1. Ag3Cd3Ga11Te20 [R3, #146], temperature: 300: Boltzmann equation in PET-MAD, on a structure that the potential relaxed and DFT didn't direction-averaged lattice thermal conductivity at 300 K from the phonon BTE with a machine-learning interatomic potential 0.53 W m-1 K-1, lattice thermal conductivity along the most conductive direction at 300 K from the Boltzmann transport equation with a machine-learned potential 0.59 W m-1 K-1, lowest principal lattice thermal conductivity (LTC) at 300 K from a phonon BTE calculation with a machine learning potential (MLP) 0.50 W m-1 K-1, max/min LTC anisotropy at 300 K (MLIP-BTE) 1.18, isotropic average of κl at 300 K in the absence of isotopic disorder (MLFF-based Boltzmann transport calculation) 0.53 W m-1 K-1, average phonon linewidth-to-frequency ratio at 300 K from the Boltzmann transport equation with a machine-learned interatomic potential 3.17 %
2. τ-Ti2Co21B6: phonons alone in PBEsol, with the spins held in order, at 300 K electronic mean free path ℓ (300 K, phonon scattering only) 8.2 nm, electron-phonon resistivity ρe-ph at T = 300 K 31.75 μΩ·cm
3. Sc3Se2S2(3 1 -1) slab [C2/m, #12]: r2SCAN surface formation energy 0.51 J m⁻²
4. Tc9Ni [Amm2, #38]: PBEsol ω_log 19.4 meV, London magnetic penetration depth of the defect-free crystal 57 nm, clean-limit coherence length 24 nm, relative width of the superconducting gap distribution on the Fermi surface 29 %, λep⟨(ħω)²⟩ 372 meV²
5. Ni(ClO3)2 (nickel chlorate) [P2_1, #4]: r2SCAN+U calculated density 3.05 g/cm³, energy relative to the most stable decomposition products 74 meV atom⁻¹
6. K2Na2ScIn3O8 [R-3m, #166]: r2SCAN bulk modulus 104 GPa
7. BaNi2P8 [I4/mmm, #139]: r2SCAN atomic volume 19.4 Å³/atom
8. BeCrO4 (beryllium chromate) [I-4, #82]: r2SCAN+U static relative permittivity 5.7